We ran GGA-PBEsol on SnPb5C2 (I-4) and found that its near-Fermi-level density of states (DOS, window half-width ≈ 0.4 eV) is 0.305 states/eV per atom and its maximum phonon frequency at Γ (simulation cell) is 429.6 cm⁻¹.
We ran HSE on tetragonal TaVGe (P4/nmm, tetragonal) and found that its near-Fermi-level density of states (DOS, window half-width ≈ 0.4 eV) is 0.393 states/eV per atom.
We ran GGA-PBEsol on Cr2Sn3Ge (Amm2) (remark: doubtful: it relaxed to a cell whose proportions differ from the given one's by over 8%) and found that its near-Fermi-level density of states (DOS, window half-width ≈ 0.4 eV) is 0.584 states/eV per atom, its G$_{VRH}$ is 69.32 GPa, its VRH Young's modulus is 174.0 GPa, its maximum phonon frequency at Γ (simulation cell) is 255.6 cm⁻¹, its mixing energy relative to CrSn$_2$ and CrGe$_2$ in the I4/mmm structure is 43.81 meV atom⁻¹ and its polycrystalline Poisson's ratio ν (Hill average) is 0.255.
When monoclinic Ta$_4$NiIr$_7$ (C2/m, monoclinic) (ε$_{biax}$ = -2% in the (001) plane) is calculated with r²SCAN, the near-Fermi-level density of states (DOS, window half-width ≈ 0.4 eV) is 0.531 states/eV per atom, the strain energy is 20.62 meV atom⁻¹ and the direction-averaged in-plane stress σ$_{ip}$ (positive for tension) is -11.55 GPa.
When Ag2ZnSiS2Te2 (Fmm2) is calculated with GGA-PBEsol, the near-Fermi-level density of states (DOS, window half-width ≈ 0.4 eV) is 0.082 states/eV per atom.
We ran HSE on orthorhombic TaNb$_2$Ag$_6$In$_3$ (Cmmm, orthorhombic) and found that its near-Fermi-level density of states (DOS, window half-width ≈ 0.4 eV) is 0.433 states/eV per atom.
When Mo3ZrSe8 (P-3m1) is calculated with HSE, the near-Fermi-level density of states (DOS, window half-width ≈ 0.4 eV) is 0.376 states/eV per atom.
We ran r2SCAN+SOC on tetragonal ScZrTi$_2$Sb$_2$ (I4mm, tetragonal) and found that its near-Fermi-level density of states (DOS, window half-width ≈ 0.4 eV) is 0.810 states/eV per atom.
When tetragonal Lu$_{10}$CuAu (I4/mmm, tetragonal) is calculated with r2SCAN+SOC, the near-Fermi-level density of states (DOS, window half-width ≈ 0.4 eV) is 1.194 states/eV per atom.
When orthorhombic ordered Ba0.5Sr0.5Rh2GeAs (Amm2) is calculated with LDA, the near-Fermi-level density of states (DOS, window half-width ≈ 0.4 eV) is 0.477 states/eV per atom.
When monoclinic BaSrAu$_4$Ag$_2$Zn$_4$ (C2/m, monoclinic) is calculated with LDA, the near-Fermi-level density of states (DOS, window half-width ≈ 0.4 eV) is 0.370 states/eV per atom.
We ran GGA-PBEsol on cubic TiAl$_3$N$_4$ (Pm$\bar{3}$m, cubic) and found that its near-Fermi-level density of states (DOS, window half-width ≈ 0.4 eV) is 0.170 states/eV per atom, its G$_{VRH}$ is 202.9 GPa, its VRH Young's modulus is 485.3 GPa, its maximum phonon frequency at Γ (simulation cell) is 668.8 cm⁻¹, its mixing energy relative to AlN and TiN in the Fm$\bar{3}$m structure is 153.0 meV atom⁻¹ and its polycrystalline Poisson's ratio ν (Hill average) is 0.196.
When monoclinic V$_3$Zn$_6$Al$_2$Ga (C2/m, monoclinic) (ε$_{biax}$ = -2.25% in the (001) plane) is calculated with LDA, the near-Fermi-level density of states (DOS, window half-width ≈ 0.4 eV) is 0.401 states/eV per atom, the strain energy is 13.93 meV atom⁻¹ and the direction-averaged in-plane stress σ$_{ip}$ (positive for tension) is -8.121 GPa.
When CoPt3 (Pm-3m) is measured, the ordered moment is 1.64 μB (Cu3Au type, for Co, atomically ordered). When cubic CoPt$_3$ (Pm$\bar{3}$m, cubic) is calculated with r²SCAN, the near-Fermi-level density of states (DOS, window half-width ≈ 0.4 eV) is 0.782 states/eV per atom, the spin polarisation near the Fermi level is -18.83 % and the max. atomic spin moment m$_s$ is 2.268 Bohr magnetons.
When Ta3P5 (Cmcm) (+1.5% biaxial strain in the (010) plane) is calculated with LDA, the near-Fermi-level density of states (DOS, window half-width ≈ 0.4 eV) is 0.530 states/eV per atom.
We ran HSE on rhombohedral Cd$_3$HgSb$_4$P$_4$ (R3m, rhombohedral) (remark: doubtful) and found that its near-Fermi-level density of states (DOS, window half-width ≈ 0.4 eV) is 0.335 states/eV per atom.
We ran GGA-PBEsol on monoclinic LuScAl$_4$S$_8$ (C2/m, monoclinic) and found that its near-Fermi-level density of states (DOS, window half-width ≈ 0.4 eV) is 0.331 states/eV per atom, its G$_{VRH}$ is 27.44 GPa, its VRH Young's modulus is 73.95 GPa, its polycrystalline Poisson's ratio ν (Hill average) is 0.348, its longitudinal sound speed in the polycrystalline material is 5.722 km/s and its v$_t$ (polycrystal) is 2.765 km/s.
When trigonal Sr$_3$NbSn$_2$O$_9$ (P$\bar{3}$m1, trigonal) (with the lattice vectors of Ba$_3$NbSn$_2$O$_9$) is calculated with HISS, the near-Fermi-level density of states (DOS, window half-width ≈ 0.4 eV) is 0.189 states/eV per atom.
When orthorhombic iridium (Cmcm, orthorhombic) is calculated with optB86b-vdW, the near-Fermi-level density of states (DOS, window half-width ≈ 0.4 eV) is 1.253 states/eV per atom.
We ran SG4 on Ga (P-1) and found that its near-Fermi-level density of states (DOS, window half-width ≈ 0.4 eV) is 0.364 states/eV per atom.
When rhombohedral Ir$_3$PtRh$_4$ (R$\bar{3}$m, rhombohedral) is calculated with r2SCAN+SOC, the near-Fermi-level density of states (DOS, window half-width ≈ 0.4 eV) is 1.234 states/eV per atom and the mixing energy relative to IrRh and PtRh in the R$\bar{3}$m structure is 22.60 meV atom⁻¹.
We ran HSE on Ca10CuAg (I4/mmm) (+2.4% biaxial strain in the (110) plane) and found that its near-Fermi-level density of states (DOS, window half-width ≈ 0.4 eV) is 0.833 states/eV per atom, its strain energy is 6.248 meV atom⁻¹ and its direction-averaged in-plane stress σ$_{ip}$ (positive for tension) is 1.012 GPa.
When A15 Mo$_3$Ge (Pm$\bar{3}$n, cubic) is calculated with sX-LDA, the near-Fermi-level density of states (DOS, window half-width ≈ 0.4 eV) is 0.429 states/eV per atom.
When B2Al4N3As3 (P3m1) is calculated with LDA, the near-Fermi-level density of states (DOS, window half-width ≈ 0.4 eV) is 0.192 states/eV per atom.